DFT results

At the harmonic transition-state theory on RPBE//rev-vdW-DF2 level, the reaction Co(tmeda)Cl* → CoCl* + tmeda* on Co(0001) (tmeda: tetramethylethylenediamine) (remark: a pose with a barely broken bond is lower; no saddle, and the path may rise further) shows a log10 kf(200 °C) in s⁻¹ of 2.4, a log10 kf(300 °C) in s⁻¹ of 4.4 and a log10 kf(400 °C) in s⁻¹ of 5.7.

According to harmonic transition-state theory on optB88-vdW//rev-vdW-DF2, the reaction Ru(Me-amd)2(CO)2* → Ru(Me-amd)(CO)2* + Me-amd* on Al-terminated RuAl(100) precovered with 22.3 Ru per nm² (1.61 nm² cell, Me-amd: N,N'-dimethylacetamidinate) (remark: the same calculation in rev-vdW-DF2 missed its lab check on clean surfaces' barriers; an adsorbed state may be short-lived; the surface itself rearranges; the layer rearranges into a higher form than its reference, and a lower one may exist; the search may have missed a lower arrangement of the layer; no saddle, as the path falls straight to the products; may be too fast, as any rise to the separated fragments isn't counted) has a log10 kf(200 °C) in s⁻¹ of 13.0, a log10 kf(300 °C) in s⁻¹ of 13.1 and a log10 kf(400 °C) in s⁻¹ of 13.1.

At the harmonic transition-state theory on r²SCAN+rVV10//rev-vdW-DF2 level, the reaction SiBr2* → SiBr* + Br* on Si-terminated ZrSi2(021) (axes c < a < b) (remark: the same calculation in rev-vdW-DF2 missed its lab check on barriers) shows a log10 kf(200 °C) in s⁻¹ of 9.6, a log10 kf(300 °C) in s⁻¹ of 10.1, a log10 kf(400 °C) in s⁻¹ of 10.5, a log10 of the reverse rate coefficient in s⁻¹ per surface site at 300 °C, for unit coverages of the reacting species of 1.3 and a log10 of the reactive uptake coefficient per gas-surface collision at T = 300 °C of 0.0.

According to harmonic transition-state theory on RPBE//rev-vdW-DF2, the reaction SiH4* → SiH3* + H* on Si-terminated PtSi(011) (axes b < a < c) precovered with 6.3 Cl per nm² (1.58 nm² cell) (remark: the surface itself rearranges; the reactant is unbound in this method, so this means little) has a log10 kf(200 °C) in s⁻¹ of 1.4, a log10 kf(300 °C) in s⁻¹ of 3.0 and a log10 kf(400 °C) in s⁻¹ of 4.1.